Simulation summary

Within r2SCAN ΔSCF on r2SCAN+rVV10 geometries, a surface Ru atom (bonded to 2 H and 9 Ru; level with the adsorbate-free surface's top heavy atom; one of 3 alike) beside reacted CF3 (turned into CHF3 (with H from the slab, with no bond to the surface)) on Ru(0001) with one fcc-bound H atom per top-layer Ru atom (at a coverage of 0.99/nm²) (remark: its lab check passed, but had no case like this; other products may be lower) is found to have a BE(Ru 3d5/2) relative to the Fermi edge with single-line experimental calibration of 279.75 eV, a Ru 3d5/2 core-level shift with respect to the substrate line of -0.24 eV, an initial-state contribution to the Ru 3d5/2 core-level shift relative to the substrate peak of -0.18 eV and a Ru 3d5/2 final-state shift vs. the substrate line of -0.06 eV.
The reaction Si-O + H2 → Si-H + H-O of one molecule with one Si-O bond in glassy SiO$_2$ (for one 1.62 Å Si–O bond chosen for its low-energy transition state, attacked Si coordinated by 4 O, leaving O by 2 Si, Si–O–Si angle 132°) was studied in r2SCAN on r2SCAN+rVV10 geometries (remark: barely checked against measurements; a learned potential made the glass; probably about 0.2 eV too low, to judge by coupled cluster on molecules), where its transition-state energy relative to the gas-phase molecule and pristine glass equals 2.16 eV and its barrier to reaction from the molecule's energetically most favourable state beside the bond equals 2.17 eV.
the gas-phase EI fragmentation pathway ZrCl$_3$(NSi$_2$H$_6$) + e⁻ → ZrCl$_2$(NSi$_2$H$_6$) + Cl⁺ + 2e⁻ was studied in ωB97M-V//ωB97X-D3(BJ) (remark: not checked against measurements), where its 0 K thermochemical threshold energy equals 17.96 eV.
Within transition-state theory on HSE06-D3(BJ)//r2SCAN+rVV10, bis(ethylcyclopentadienyl)ruthenium adsorbed on a full inhibitor layer of pyridine (bound by pyridine + H* → C5H6N*; 1.4 per nm²), less one molecule per cell, on amorphous TiO2 with 4.1 OH per nm² (1.46 nm² cell, gas at 10 Pa) (remark: not checked against measurements; one patch of a glass that a learned potential made; with estimated vibrations) is found to have a log10(equilibrium coverage) of the molecularly adsorbed species at 250 °C, as a fraction of sites and with reactions neglected of -4.3.
Within r2SCAN+rVV10, the etch step (*Si)GeH3 → *SiH + GeH2(g) (GeH2 leaving) on Si(111), with one H on each top Si atom (1.15 nm² cell) (remark: the saddle covers only part of the step) is found to have a Si-H separation at the saddle point (bond formed in the reaction) of 1.79 Å, an interatomic Ge-H distance in the activated complex (bond cleaved by the reaction) of 1.71 Å, an interatomic Ge-Si distance in the activated complex (bond cleaved by the reaction) of 2.44 Å and a lower bound on the imaginary frequency of the first-order saddle point of 219 1/cm.
P at the coincidence heterointerface of Rh(111) on Si-terminated 3C-SiC(111) (1 solute per 0.75 nm², 4:3 surface unit cell match, twist angle 30°, SiC strain 0.7% and 0.7%) was studied in DFT-PBEsol (remark: the same calculation in r2SCAN missed its lab check; an idealized interface, with no sites tried inside the SiC; the conductor would break within itself first; includes a transfer of charge that parted faces wouldn't have), where its Rice-Wang embrittlement energy per solute atom, signed negative for embrittlers and positive for cohesion enhancers, solute ending up on the SiC fracture surface equals -1.43 eV.
The point defect Ga$_\text{Zn}$ in zinc blende ZnSe in F-43m was studied in DFT (r2SCAN) (remark: this charge state isn't settled), where its d$_{NN}$(Ga–Se) at q = 0 equals 2.56 Å and its displacement of Ga from the lattice site in charge state 0 equals 0.11 Å.
Within CCSD(T)//ωB97X-D3(BJ), the gas-phase ion-pair formation e⁻ + BH2(OtBu) → BH(OtBu)⁺ + H⁻ + e⁻ (remark: not checked against measurements) is found to have a 0 K thermochemical threshold energy of 9.45 eV.
An O atom (bonded to 2 In, 1 Ga and 1 Zn; 3.31 Å from the defect) at an O vacancy holding two H (charge 0; as two H on metals; the missing O was bonded to 3 In and 1 Ga; nearest metals Ga at 1.9 Å, In at 2.3 Å, In at 2.3 Å, In at 2.4 Å and In at 3.5 Å) in amorphous In-Ga-Zn oxide (In:Ga:Zn = 5:1:3) was studied in HSE06 on r2SCAN geometries (remark: such values missed their lab check; a learned potential made the glass), where its NQCC C_Q for ¹⁷O equals 2.67 MHz.
a 0°-aligned PtSe$_2$-on-HfSe$_2$ heterobilayer with AbC-BcA stacking order (stacking listed bottom to top, anions in uppercase, layers strained to a common in-plane lattice constant) was studied in DFT (LDA) (remark: not checked against measurements), where its E − E(AbC AbC) equals 45.78 meV per unit cell, its interlayer spacing d (between the facing atomic planes) equals 2.992 Å, its electrostatic potential difference (vacuum above minus vacuum below) equals -12.4 mV, its ω$_{shear}$ (rigid layers) equals 10.4 1/cm and its rigid-layer breathing mode frequency equals 27.5 1/cm.
Within DFT (r2SCAN), a Zn atom (bonded to 5 O; 3.61 Å from the defect) at an O vacancy holding two H (charge 0; as two H on metals; the missing O was bonded to 2 In, 1 Ga and 1 Zn; nearest metals In at 1.6 Å, Ga at 1.8 Å, Zn at 2.7 Å, In at 3.3 Å and Ga at 3.8 Å) in amorphous In-Ga-Zn oxide (In:Ga:Zn = 1:3:2) (remark: such values missed their lab check; a learned potential made the glass; the structure isn't a minimum in HSE06; includes a lasting rearrangement of the glass) is found to have a QCC C_Q for Zn-67 of 9.9 MHz and an EFG asymmetry parameter η of 0.89.
Within optB88-vdW//rev-vdW-DF2, the reaction O$_2$* → 2 O* on Si-terminated NbSi$_2$(10-12) (remark: not checked against measurements; the surface itself rearranges) is found to have a surface reaction energy ΔE, each adsorbate in its own cell of -5.29 eV.
Within r2SCAN+rVV10 on rescaled rev-vdW-DF2 geometries, a layer of atomic O on the Rh(111) surface (O areal density 5.3 atoms nm⁻²) (remark: the same calculation in rev-vdW-DF2 missed its lab check on pure metals; the slab may have a lower magnetic state) is found to have a mean adsorption energy per O atom (O taken from gaseous H2O minus H2, negative if exothermic) of 0.30 eV.
the gas-phase reaction GaMe2(tBu) → GaMe2 + tBu was studied in PBE0-D3(BJ), where its d$_{reactant}$(Ga-C), leaving ligand equals 1.995 Å, its total Mayer-Wiberg bond order to the leaving ligand equals 0.79, its relaxed stretching force constant of the bond being broken equals 203 N/m, its net Bader charge on the leaving group in the reactant equals -0.42 e and its electronic dissociation energy to unrelaxed fragments equals 299 kJ/mol.
Trimethylindium adsorbed on a full inhibitor layer of (dimethylamino)trimethylsilane (bound by SiMe3(NMe2) → SiC5H14N* + ½ H2; 2.0 per nm²) on bare Mo(110) (1.54 nm² cell) was studied in rev-vdW-DF2//r2SCAN+rVV10 (remark: not checked against measurements), where its energy change on adsorption of the intact molecule (negative if bound) equals -0.36 eV.
Within DFT (r2SCAN), NiAl in Pm-3m ([111] tensile test at a constant confining pressure of 8 GPa, other stresses relaxed, stress and strain measured from the hydrostatically compressed state) (remark: not checked against measurements; in r2SCAN an instability sets in before the peak) is found to have an ideal tensile strength (first maximum of the true stress) of 31.1 GPa and a critical engineering strain ε$_c$ at peak tensile stress of 25 %.
A C atom (in C5H7O2; bonded to H and 2 C) of reacted acetylacetone (enol) (split into C5H7O2 (on Ga) and H (on N)) on clean GaN(10-10) slab (at a coverage of 1.01/nm²) was studied in r2SCAN on r2SCAN+rVV10 geometries (remark: other products may be lower), where its Bader effective charge of carbon in the ground state equals 0.07 e, its Bader atomic charge q(C) in the core-hole final state, hole charge counted equals -1.24 e and its number of electrons gained by the adsorbate on core-hole formation from Bader analysis, which overestimates the charge transfer equals 0.19.
Within DFT-PBEsol, Hf$_{0.5}$Zr$_{0.5}$O$_2$ (Pca2₁) doped with Ti at 6.25% of the cation sublattice ((001) film, ε$_{xx}$ = ε$_{yy}$ = -1%, single SQS cell (Hf$_{15}$Zr$_{15}$Ti$_2$O$_{64}$)) (remark: not checked against measurements) is found to have an a lattice parameter of 5.181 Å, a lattice constant b of 4.964 Å and a cell length c of 5.073 Å.
HfO$_2$ with the monoclinic P21/c structure and 6.25% cationic substitution by Si (epitaxially strained to the (111) plane of the polar phase at +3% biaxial strain, in its own lowest-energy orientation, single Hf$_{30}$Si$_2$O$_{64}$ SQS) was studied in r2SCAN+rVV10, where its density equals 9.989 g/cm3 and its effective polar-mode frequency equals 335 1/cm.
Nb4CoP in P4/mcc (r2SCAN structure) was studied in r2SCAN + SOC + Boltzmann transport with a constant mean free path (remark: the same calculation in r2SCAN missed its lab check; the mean Hall coefficient's sign depends on the scattering that is assumed), where its ordinary Hall effect (OHE) coefficient in a weak a-axis magnetic field at 295 K (negative for electrons) equals -1.12 ×10⁻¹⁰ m³/C, its weak-field ordinary Hall constant at 295 K for a c-axis field (positive if hole-like) equals 3.92 ×10⁻¹⁰ m³/C and its direction-averaged initial slope dρ_H/dB of the ordinary Hall resistivity at 295 K (negative if electron-like) equals 0.563 ×10⁻¹⁰ m³/C.
The reaction HfCp2Me2 → Hf(C5H5)2Me* + Me* (HfCp2Me2 = bis(cyclopentadienyl)dimethylhafnium) on amorphous HfO2 with 6.7 OH per nm² (1.19 nm² cell, gas at 10 Pa) was studied in transition-state theory on HSE06-D3(BJ)//r2SCAN+rVV10 (remark: r2SCAN+rVV10 missed its lab check on sticking probabilities; a lower path may exist; one patch of a glass that a learned potential made; with estimated vibrations), where its log10 of the forward rate constant from the adsorbed state (s⁻¹) at 250 °C equals -2.0.
Within HSE06 on r2SCAN geometries, a Zn atom (bonded to 5 O; 3.80 Å from the defect) at an O vacancy (charge 0; the missing O was bonded to 1 In, 1 Ga and 1 Zn; nearest metals In at 1.6 Å, Ga at 1.6 Å, Zn at 2.7 Å, Zn at 3.1 Å and Ga at 3.4 Å) in amorphous InGaZnO4 (remark: such values missed their lab check; a learned potential made the glass) is found to have a QCC C_Q for Zn-67 of 11.8 MHz.
The reaction [C2H3O2]* + Ru(EtCp)2 → EtCp* + [C2H3O2]Ru(EtCp)* (Ru(EtCp)2 = bis(ethylcyclopentadienyl)ruthenium) at a full inhibitor layer of acetic acid (bound by AcOH + OH* → C2H3O2* + H2O; 5.4 per nm²) on a-Al$_2$O$_3$ (7.2 OH/nm²) (in-plane cell area 1.11 nm², pressure of the gas 10 Pa) was studied in transition-state theory on ωB97M-V//r2SCAN+rVV10 (remark: not checked against measurements; crowded by its periodic images; from a constrained structure, not a true saddle; one patch of a glass that a learned potential made; the final products' energy is unknown; the reference layer relaxed to a lower form; the slab has a lower form; with estimated vibrations), where its log10(net TOF / s⁻¹) at 150 °C, without competing reactions equals -54.9, its log10(net TOF / s⁻¹) at 250 °C, without competing reactions equals -44.9 and its log10(net TOF / s⁻¹) at 350 °C, without competing reactions equals -38.1.
the gas-phase dissociative ionization e⁻ + AlH2Br → AlH2⁺ + Br + 2 e⁻ was studied in CCSD(T)//ωB97X-D3(BJ) (remark: not checked against measurements), where its 0 K thermochemical threshold energy equals 11.52 eV.